Simulation summary

Crystal; Space group; Case; Functional; Remark; Result
Ta3N5 in the amorphous state; -; one H2 molecule, at one cell's lowest site, centred 2.43 Å from the nearest atom of the undisturbed glass, closest contact H to N 2.11 Å; rev-vdW-DF2 on r²SCAN+rVV10 geometries; "not checked against measurements; a learned potential made the glass; for the intact gas, which may also react with the glass"; solution energy (relative to the free gas, negative if bound) 0.26 eV
tantalum nitride (Ta4N5); I4/m; point defect Re_Ta; PBEsol on r²SCAN geometries; not checked against measurements; Re impurity formation energy, referenced to bulk Re and bulk Ta 3.41 eV
cobalt silicide (CoSi2); Fm-3m; point defect Nb_Si; RPBE on r²SCAN geometries; not checked against measurements; Nb impurity formation energy, referenced to bulk Nb and bulk Si 0.43 eV
NbN; P-6m2; Cl trapped at a vacancy of Nb, Cl next to 6 N and 8 Nb, including the vacancy's formation, Cl taken from HCl with release of H2, removed Nb referred to the pure element; RPBE on rescaled r²SCAN geometries; not checked against measurements; "solution energy without ZPE correction 7.49 eV; solution energy including r2SCAN zero-point energy 7.49 eV"
ZrC; Fm-3m; Cr on Zr's site, rich limits set by the pure elements or spontaneous vacancies, ignoring other compounds; r2SCAN; not checked against measurements; "Cr impurity formation energy in the Zr-rich limit, referenced to bulk Cr 2.59 eV; Cr impurity formation energy in the C-rich limit, referenced to bulk Cr 1.44 eV"
Sc2O3 in the amorphous state; -; one Kr atom, at one cell's lowest site, centred 1.01 Å from the nearest atom of the undisturbed glass, closest contact Kr to Sc 2.71 Å; r²SCAN on r²SCAN+rVV10 geometries; "not checked against measurements; a learned potential made the glass; bonds of the glass change"; solution energy (relative to the free gas, negative if bound) 3.37 eV
TiTaN2; I41/amd; Au substituting for N, atomically ordered alloy; optB86b-vdW on r²SCAN geometries; not checked against measurements; E_sol(Au) vs. bulk Au and N2 7.48 eV
RuAl; Pm-3m; Bi on Al's site, rich limits set by the pure elements or spontaneous vacancies, ignoring other compounds; r2SCAN; not checked against measurements; "Bi impurity formation energy in the Ru-rich limit, referenced to bulk Bi 1.58 eV; Bi impurity formation energy in the Al-rich limit, referenced to bulk Bi 3.01 eV"
Nb4N3; I4/mmm; Cl trapped at a vacancy of Nb, the lowest of the inequivalent Nb sites, Cl next to 5 Nb and 8 N, including the vacancy's formation, Cl taken from Cl2 gas, removed Nb referred to the pure element; RPBE on rescaled r²SCAN geometries; not checked against measurements; "solution energy without ZPE correction 1.81 eV; solution energy including r2SCAN zero-point energy 1.85 eV"
HfAl2O5 in the amorphous state; -; one triplet O2 molecule, at one cell's lowest site, centred 0.75 Å from the nearest atom of the undisturbed glass, closest contact O to Al 2.02 Å; rev-vdW-DF2 on r²SCAN+rVV10 geometries; "not checked against measurements; a learned potential made the glass; bonds of the glass change; the search can miss sites where the gas takes an electron or reacts; the gas is partly an ion, which semilocal DFT favours; some of the gas's spin passes to the glass"; solution energy (relative to the free gas, negative if bound) 0.26 eV
intermetallic Ni2Al3; P-3m1; point defect Hf_Ni, rich limits set by the pure elements or spontaneous vacancies, ignoring other compounds; optB86b-vdW on r²SCAN geometries; "not checked against measurements; may not be converged with the cell's size"; "Hf impurity formation energy in the Ni-rich limit, referenced to bulk Hf 3.87 eV; Hf impurity formation energy in the Al-rich limit, referenced to bulk Hf 2.32 eV"